YNiRh2 in R-3m
functional: r2SCAN
formation energy per atom: -0.56 eV/atom